Formula  Symmetry  Case  Theory  Remark  Result
WMo3S8  P-6m2  -  rSCAN  doubtful  CBM effective mass 0.71 m_0
HfSiO<sub>4</sub>  Ima2  -0.5% axial strain in the [100] direction  PBE  -  E<sub>strain</sub> 0.175 meV/atom; uniaxial stress (+ tensile, − compressive) -0.372 GPa
ordered In<sub>0.25</sub>Ga<sub>0.75</sub>Sb  P-4m2  Pmm2 configuration  r2SCAN  -  volume 30 Å³ per atom
Sc<sub>5</sub>AlN<sub>6</sub>  P31m  -  RPBE  -  computed minimum vertical band gap 0.837 eV